Calculations on Zr substituting for Al in GaAlO3 (R32) (1 in 8) with DFT-PBEsol yield a unit-cell parameter a of 4.968 Å, a unit-cell parameter c of 13.37 Å, an average bond length at the dopant site (6 nearest neighbors) of 2.091 Å and a volume change per atom of 4.284 %.
With DFT-PBEsol, we obtain for K substituting for Ag in rock-salt AgCl (Fm-3m) (1 in 16) a unit-cell parameter a of 5.493 Å, an average bond length at the dopant site (6 nearest neighbors) of 2.918 Å and a volume change per atom of 2.690 %.
Calculations on SnGe3Si2N8 (Pm) with DFT-PBEsol yield a unit-cell parameter a of 7.968 Å, a cell parameter along the b axis of 3.076 Å and a unit-cell parameter c of 8.070 Å.
With DFT-PBEsol, we obtain for Sr incorporated on the K sublattice (16-fold site) in ordered K₀.₇₅Li₀.₂₅Ge (Pnma, no. 62) (1/12 substitution) a unit-cell parameter a of 7.554 Å, a cell parameter along the b axis of 9.756 Å, a unit-cell parameter c of 12.31 Å, an average bond length at the dopant site (16 nearest neighbors) of 3.807 Å and a volume change per atom of -1.116 %.
With DFT-PBEsol, we obtain for Mn incorporated on the Fe sublattice in C15 Fe₂Zr (Fd3̄m, no. 227) (1/16 substitution) a unit-cell parameter a of 6.930 Å, an average bond length at the dopant site (6 nearest neighbors) of 2.456 Å and a volume change per atom of 0.057 %.
With r2SCAN+D3(BJ), we obtain for Te incorporated on the Se sublattice (site 4 of 4) in ordered In₀.₂₅Ga₀.₇₅Se (P3m1, no. 156) (1/16 substitution) a unit-cell parameter a of 3.838 Å, a unit-cell parameter c of 16.34 Å, an average bond length at the dopant site (3 nearest neighbors) of 2.631 Å and a volume change per atom of 1.575 %.
Calculations on Al incorporated on the Si sublattice (site 2 of 2) in LaSi₂NbO₈ (I4̄m2, no. 119) (1/8 substitution) with DFT-r2SCAN yield a unit-cell parameter a of 6.858 Å, a unit-cell parameter c of 6.076 Å, an average bond length at the dopant site (4 nearest neighbors) of 1.793 Å and a volume change per atom of 0.410 %.
Calculations on V substituting for Cd in Cd2TeSe (P-4m2) (1 in 16) with DFT-r2SCAN yield a unit-cell parameter a of 4.498 Å, a unit-cell parameter c of 6.261 Å, an average bond length at the dopant site (4 nearest neighbors) of 2.649 Å and a volume change per atom of -0.881 %.